Task: estimate the rSCAN result for Mn2NiAg in No. 123.
Answer: net magnetic moment μ 2.25 μB per atom

Task: estimate the PBE0 result for ScInN2 in P4/mmm.
Answer: calculated energy gap 2.09 eV

Experimentally, MnO (R-3m) has an ordered moment of 4.45 μB (AF rB1 (rhombohedrally distorted B1), for Mn).
Task: estimate the HSE06 result for MnO in R-3m.
Answer: max. atomic spin moment ms 4.258 μ_B

Task: estimate the PET-OMat-S (machine-learned potential) result for Fe2Co2Pd in No. 107 (under biaxial strain of +0.75% in the (100) plane).
Answer: total energy per atom referenced to zero strain 0.839 meV atom⁻¹ and average in-plane stress (tensile positive) 1.482 GPa

Q: What does PET-OMat-S (machine-learned potential) give for AgNiAsCl in R3m?
A: The ΔHf is -0.22 eV atom⁻¹.

Q: What does GGA-PBEsol give for AgAsO2 in No. 5 (+0.5% axial strain in the [001] direction)?
A: The total energy per atom referenced to zero strain is 0.032 meV atom⁻¹ and the σ_uniaxial (tensile > 0) is 0.250 GPa.

Task: estimate the GGA-PBE result for Fe5Co2PdNi2 in P4/mmm (at 6 GPa).
Answer: net magnetic moment μ 1.87 μB per atom

Q: What does PET-OMAD-S (machine-learned potential) give for SnGeSi in P3m1 (-3% uniaxial strain along [11-20])?
A: The mean atomic volume is 25.1 Å³/atom.

Task: estimate the HSE06@PBE result for Sn2GeSiO8 in No. 44.
Answer: calculated direct gap Eg,dir 3.603 eV

Q: What does GGA-PBEsol give for In2GaAlP4 in No. 160?
A: The effective mass of electrons is 0.10 m₀.

Q: What does GGA-PBE give for Ba2LaCu2TaO8 in No. 123 (remark: doubtful)?
A: The mean density of states in a window of roughly ±0.4 eV centred on EF is 0.165 states/eV per atom.

Task: estimate the HSE06@PBE result for Pb2ZrSnO6 in P4mm.
Answer: calculated direct gap Eg,dir 3.910 eV

Task: estimate the GGA-PBE result for LuTaO4 in No. 115 (under 9 GPa pressure).
Answer: volume change -4.528 %

Q: What does PET-OMat-S (machine-learned potential) give for MoSiC2 in P3m1 (remark: without LO-TO splitting)?
A: The highest phonon wavenumber at q = 0 (without LO–TO splitting) is 779 cm^-1.

Experimentally, TiO2 (rutile, P42/mnm) has a highest zone-centre phonon of 826 cm⁻¹ (Raman-active B2g mode).
Task: estimate the GGA-PBE result for TiO2 in No. 180 (remark: without LO-TO splitting).
Answer: highest phonon wavenumber at q = 0 (without LO–TO splitting) 953 cm^-1

Task: estimate the r²SCAN result for NaLuS2 in R-3m (+3.6% shear strain between [1-100] and [11-20]).
Answer: direction-averaged hole mass mh (harmonic mean) 0.555 m₀, total energy per atom referenced to zero strain 4.095 meV atom⁻¹ and shear stress 1.687 GPa

Q: What does LDA give for CaFe2PAs in No. 156 (under 4 GPa pressure)?
A: The net magnetic moment μ is 0.00 μB per atom.

Q: What does revPBE give for VWC in No. 31 (-0.8% axial strain in the [100] direction)?
A: The mean density of states in a window of roughly ±0.2 eV centred on EF is 0.536 states/eV per atom.

Task: estimate the HSE06@PBE result for YLuO3 in No. 156 (under biaxial strain of -1.5% in the (0001) plane).
Answer: calculated energy gap 5.88 eV

Q: What does PBE+D3(BJ) give for Sn3S2Se4 in No. 146?
A: The direction-averaged hole mass mh (harmonic mean) is 0.624 m₀, the Voigt–Reuss–Hill shear modulus is 20.63 GPa, the polycrystalline Young's modulus (Hill) is 51.65 GPa, the C11 is 109.3 GPa and the C12 is 29.76 GPa.

Q: What does GGA-PBE give for Be2TiGeO6 in No. 146?
A: The mass per unit volume is 3.924 g/cm³, the ⟨dNN⟩ is 1.661 Å, the unit-cell parameter a is 4.844 Å, the lattice constant c is 14.65 Å and the ⟨d⟩ from the Be site to its 6 NNs is 2.208 Å.

Q: What does GGA-PBE give for FeZnSSe in No. 8 (+2.4% biaxial (001) strain at constant perpendicular cell length) (remark: doubtful)?
A: The mean density of states in a window of roughly ±0.4 eV centred on EF is 0.695 states/eV per atom.

Task: estimate the GLLB-SC result for SnGeSi2O8 in No. 6 (+1.6% axial strain in the [001] direction).
Answer: calculated direct gap Eg,dir 4.546 eV

Q: What does rev-vdW-DF2 give for WO2Cl2 in Pmc21 (-3% uniaxial strain along [100]) (remark: doubtful)?
A: The effective mass of electrons is 0.68 m₀.